HSE06 run on Sc₂Se₃ (#12) finished: calculated band-gap energy = 1.40 eV; vs observed: Sc2Se3 (Fddd): band gap 2.13 eV
HSE06 run on IrMoTaTi (#216) finished: DOS near EF (about ±0.2 eV) = 0.173 states/eV per atom, mean carrier speed at the Fermi energy = 4.656 10⁵ m/s